Calculated properties

Formula & Case & Method & Remark & Result \\
\hline
H-terminated Si(100)-(2×1), one H per surface dimer atom & (dimethylamino)trimethylsilane adsorbed, 1.18 nm² slab cell, gas phase at 10 Pa & transition-state theory on rev-vdW-DF2//r²SCAN+rVV10 & not checked against measurements & log10 of the equilibrium fractional coverage by the intact molecule, ignoring reactions (250 °C) -9.2 \\
amorphous SiO2 with 4.1 OH per nm² & B2H6 adsorbed, 1.45 nm² cell, gas at 10 Pa & transition-state theory on r²SCAN+rVV10 & not checked against measurements; one patch of a glass that a learned potential made; the slab has a lower form & log10 of the equilibrium fractional coverage by the intact molecule, ignoring reactions (250 °C) -7.3 \\
a-Al2O3 with an OH site density of 7.2 sites/nm² & MoO2Cl2 adsorbed on a full inhibitor layer of HCOOH (bound by HCOOH + OH* → CHO2* + H2O; 4.5 per nm²), less one molecule per cell,, 1.11 nm² slab cell, gas phase at 10 Pa & transition-state theory on HSE06-D3(BJ)//r²SCAN+rVV10 & not checked against measurements; one patch of a glass that a learned potential made; the slab has a lower form; with estimated vibrations & log10 of the equilibrium fractional coverage by the intact molecule, ignoring reactions (400 °C) -7.1 \\
amorphous TiO2 with 4.1 OH per nm² & MoCl5 adsorbed, 1.46 nm² cell, gas at 10 Pa & transition-state theory on rev-vdW-DF2//r²SCAN+rVV10 & not checked against measurements; includes a surface proton's move; one patch of a glass that a learned potential made & log10 of the equilibrium fractional coverage by the intact molecule, ignoring reactions (250 °C) -3.6 \\
clean (110) facet of W & Mo(CO)6 adsorbed on a full inhibitor layer of octylphosphonic acid (bound by OctPO3H2 → PC8H18O3* + ½ H2; 5.4 per nm²), 1.48 nm² slab cell, gas phase at 10 Pa & transition-state theory on optB88-vdW//r²SCAN+rVV10 & not checked against measurements; with estimated vibrations & log10 of the equilibrium fractional coverage by the intact molecule, ignoring reactions (250 °C) -6.5 \\
amorphous Si3N4 with 4.3 NH2 and 4.3 NH per nm² & bis(cyclopentadienyl)dihydridomolybdenum adsorbed, 1.16 nm² cell, gas at 10 Pa & transition-state theory on rev-vdW-DF2//r²SCAN+rVV10 & not checked against measurements; one patch of a glass that a learned potential made; the slab has a lower form & log10 of the equilibrium fractional coverage by the intact molecule, ignoring reactions (250 °C) -6.8 \\
native oxide of molybdenum, modeled as amorphous MoO3 with 4.1 OH per nm² & MoO2Cl2 adsorbed on a full inhibitor layer of aniline (bound by aniline + OH* → C6H6N* + H2O; 2.7 per nm²), 1.46 nm² slab cell, gas phase at 10 Pa & transition-state theory on r²SCAN+rVV10 & not checked against measurements; one patch of a glass that a learned potential made; with estimated vibrations & log10 of the equilibrium fractional coverage by the intact molecule, ignoring reactions (400 °C) -7.9 \\
a-Ta2O5 with an OH site density of 4.7 sites/nm² & tetrakis(dimethylamido)hafnium adsorbed on a full inhibitor layer of ethanol (bound by EtOH + OH* → C2H5O* + H2O; 4.7 per nm²), less one molecule per cell,, 1.27 nm² slab cell, gas phase at 10 Pa & transition-state theory on rev-vdW-DF2//r²SCAN+rVV10 & not checked against measurements; one patch of a glass that a learned potential made; the slab has a lower form; with estimated vibrations & log10 of the equilibrium fractional coverage by the intact molecule, ignoring reactions (250 °C) -7.2 \\
clean (110) facet of Mo & (diisopropylamino)silane adsorbed on a full inhibitor layer of aniline (bound by aniline → C6H6N* + ½ H2; 2.6 per nm²), less one molecule per cell,, 1.54 nm² slab cell, gas phase at 10 Pa & transition-state theory on rev-vdW-DF2//r²SCAN+rVV10 & not checked against measurements; with estimated vibrations & log10 of the equilibrium fractional coverage by the intact molecule, ignoring reactions (250 °C) 0.0 \\
clean (0001) facet of Ru & bis(tert-butylimido)bis(dimethylamido)molybdenum adsorbed, 1.57 nm² slab cell, gas phase at 10 Pa & transition-state theory on optB88-vdW//r²SCAN+rVV10 & not checked against measurements & log10 of the equilibrium fractional coverage by the intact molecule, ignoring reactions (250 °C) 0.0 \\
amorphous Si2N2O with 1.7 NH2, 3.4 OH and 3.4 NH per nm² & SiH3Cl adsorbed, 1.18 nm² cell, gas at 10 Pa & transition-state theory on ωB97M-V//r²SCAN+rVV10 & not checked against measurements; one patch of a glass that a learned potential made; the slab has a lower form & log10 of the equilibrium fractional coverage by the intact molecule, ignoring reactions (250 °C) -7.7 \\
bare TiN(100) surface & tricarbonyl(cycloheptatriene)molybdenum adsorbed on a full inhibitor layer of butanal (bound by butanal → C4H7O* + ½ H2; 5.6 per nm²), less one molecule per cell,, 1.78 nm² slab cell, gas phase at 10 Pa & transition-state theory on rev-vdW-DF2//r²SCAN+rVV10 & not checked against measurements; its electronic state is in doubt; with estimated vibrations & log10 of the equilibrium fractional coverage by the intact molecule, ignoring reactions (250 °C) -10.2 \\
a-HfO2 with an OH site density of 6.7 sites/nm² & (cyclopentadienyl)trimethoxohafnium adsorbed on a full inhibitor layer of bis(dimethylamino)dimethylsilane (bound by SiMe2(NMe2)2 + H* → SiC4H12N* + C2H7N; 1.7 per nm²), 1.19 nm² slab cell, gas phase at 10 Pa & transition-state theory on HSE06-D3(BJ)//r²SCAN+rVV10 & not checked against measurements; one patch of a glass that a learned potential made; with estimated vibrations & log10 of the equilibrium fractional coverage by the intact molecule, ignoring reactions (250 °C) -6.2 \\
clean (111) facet of Cu & MoO2Cl2 adsorbed on a full inhibitor layer of acetic acid (bound by AcOH → C2H3O2* + ½ H2; 6.7 per nm²), 1.48 nm² slab cell, gas phase at 10 Pa & transition-state theory on optB88-vdW//r²SCAN+rVV10 & not checked against measurements; with estimated vibrations & log10 of the equilibrium fractional coverage by the intact molecule, ignoring reactions (400 °C) -9.1 \\